First-principles data

GGA-PBEsol predicts that GaAlN₂ (space group P3m1) (lattice fixed to that of InAlN₂) has an electron effective mass of 0.16 m_e.